Computed values

r2SCAN+U predicts that Fe2O3 (Pbca) has a K<sub>0</sub> of 208 GPa. When Fe2O3 (R-3c) is measured, the bulk modulus is 206.6 GPa (adiabatic).

r2SCAN gives α-quartz SiO<sub>2</sub> a bulk modulus (K) of 38 GPa, a shear modulus of 44 GPa and an elastic modulus (E) of 96 GPa. Experiment gives it a bulk modulus of 37 GPa (α-quartz), a shear modulus of 45 GPa (quartz) and a Young's modulus of 76 GPa (quartz, single crystal, whisker, tensile along whisker axis).